Calculations on the reaction PH3(g) → PH2* + H* (dissociative adsorption; PH2 goes to the Ga atom and H to the As atom) at two top atoms that face each other across a trough (bare Ga and bare As) on clean (110)-oriented GaAs surface (1.35 nm² supercell) with ωB97M-V//r2SCAN+rVV10 (remark: not checked against measurements) yield an adsorption energy before reaction (negative if bound) of -0.78 eV and a reaction energy ΔE, separated reactants → product of -0.23 eV.
Calculations on the complex formed by Sr incorporated on the Hf sublattice and W incorporated on the Hf sublattice (Sr_Hf–W_Hf) in m-hafnium dioxide (q = 0) with r²SCAN (remark: such values missed their lab check) yield an initial-state O 1s core-level binding energy shift relative to the pristine crystal for an atom 3.1 Å from the defect center of 0.09 eV, an initial-state O 1s core-level binding energy shift relative to the pristine crystal for an atom 3.2 Å from the defect center of -0.36 eV, an initial-state O 1s core-level binding energy shift relative to the pristine crystal for an atom 3.3 Å from the defect center of 0.54 eV, an initial-state O 1s core-level binding energy shift relative to the pristine crystal for an atom 3.6 Å from the defect center of -0.49 eV, an initial-state O 1s core-level binding energy shift relative to the pristine crystal for an atom 3.7 Å from the defect center of 0.59 eV and an initial-state O 1s core-level binding energy shift relative to the pristine crystal for an atom 4.0 Å from the defect center of -0.51 eV.
Calculations on the complex formed by Ge incorporated on the Al sublattice and O incorporated on the N sublattice (Ge_Al–O_N) in wurtzite aluminium nitride (charge -1, spin 1/2, about C1 symmetry, nucleus: Al with 4 N at 1.88 to 1.90 Å, 5.15 Å from the atom with the most spin) with r2SCAN on HSE06 geometries (remark: this charge is never the stable one) yield an e²qQ/h of ²⁷Al of 2.07 MHz and a Voronoi spin population of the atom of 0.007 electrons.
Calculations on the Ta interstitial (Ta_i) in α-aluminium oxide (R-3c) (charge +1, spin 1, about S6 symmetry, nucleus: Al with 6 O at 1.83 to 1.98 Å, 3.69 Å from the atom with the most spin, mean of 6 alike) with HSE06 yield a Voronoi spin population of the atom of 0.003 electrons, a s-orbital spin population in the atom's PAW sphere of 0.001 electrons and a site-projected net spin of p character (PAW sphere) of 0.001 electrons.
Calculations on an In atom (bonded to 6 O at 2.08 to 2.43 Å) in amorphous In-Ga-Zn-O (In:Ga:Zn = 2:1:2) (quenched structure 7, no defects) with LAK on r2SCAN geometries (remark: such values missed their lab check, which had only other elements; a learned potential made the glass) yield a ¹¹⁵In C_Q of -226 MHz.
With DD-PBE0 on HSE06 geometries, we obtain for S on Si's site in 4H-SiC (P63mc) (4H polytype, charge -1, spin 1/2, on the quasi-cubic site of Si, about Cs symmetry, nucleus: Si with 4 C at 1.88 to 1.89 Å, 3.47 Å from the atom with the most spin, mean of 2 alike) a Voronoi spin population of the atom of 0.003 electrons.
Calculations on polar Pca2₁ Hf0.25Zr0.75O2 containing Ba on 6.25% of cation sites together with compensating O-site vacancies on 3.12% of O sites (cell relaxed to zero stress, single Zr23Hf7Ba2O62 SQS, all units switched together through Pbcm, oxygen penetrating the cation planes) with LDA (remark: the same calculation in r2SCAN+rVV10 missed its lab check; real films switch at far lower fields) yield an E_c,int from the path's maximum slope, forward direction of 16.5 MV/cm and an E_c,int from the path's maximum slope, backward direction of 16.4 MV/cm.
With HSE06, we obtain for H interstitial in an amorphous In-Ta mixed oxide (In:Ta = 5:1 by moles of metal) (mean over 4 sites with 2 In in the first shell, E_F at the CBM, with respect to ½H2) (remark: a learned potential made the glass; not checked against measurements; single trapped electrons weren't searched, and may be lower in hybrids) a formation energy E_f of the -1 charge state (-1 state restricted to the hydride) of 0.93 eV.
Calculations on a single interstitial Ni atom in a-MgAl2O4 (net charge +3, Fermi energy at midgap, cell average over ground-state sites) with PBEsol on r2SCAN geometries (remark: not checked against measurements; a learned potential made the glass; charge or spin leaves the guest in some cells) yield an E_sol vs. bulk Ni of 4.93 eV and a formation energy with μ_Ni set to the energy of an isolated Ni atom of -0.53 eV.
With G0W0@ωB97X-D3(BJ)//ωB97X-D3(BJ), we obtain for gaseous NiH(dmap) (name: (1-dimethylamino-2-propoxo)hydridonickel) (remark: not checked against measurements) a binding energy of occupied level 7 counted down from the HOMO, degenerate levels counted once of 10.4 eV, a binding energy of occupied level 8 counted down from the HOMO, degenerate levels counted once of 10.5 eV, a binding energy of occupied level 9 counted down from the HOMO, degenerate levels counted once of 10.6 eV, a binding energy of occupied level 10 counted down from the HOMO, degenerate levels counted once of 11.3 eV, a binding energy of occupied level 11 counted down from the HOMO, degenerate levels counted once of 11.4 eV and a binding energy of occupied level 12 counted down from the HOMO, degenerate levels counted once of 11.6 eV.
With r2SCAN + Kubo-Greenwood on PBEsol geometries, we obtain for amorphous Ru36Mo24N40 (melt-quenched, atoms at rest) (remark: this method missed its lab check on glasses; some light atoms bonded to each other; not fully relaxed; a learned potential made the glass) a residual (temperature-independent) part of the resistivity of 196 micro-ohm cm.
With HSE06, we obtain for Te on Si's site next to Zn on Si's site in diamond cubic Si (Fd-3m) (charge +1, spin 1/2, about Cs symmetry, nucleus: Zn with 3 Si at 2.32 to 2.39 Å and 1 Te at 2.69 Å, part of the defect, 2.39 Å from the atom with the most spin) (remark: probably depends on the cell's size; the isotropic part lacks core polarization) a ⁶⁷Zn isotropic hyperfine interaction A_iso of -21.4 MHz and an axial hyperfine parameter b(⁶⁷Zn) (where A∥ = a + 2b) of 10.1 MHz.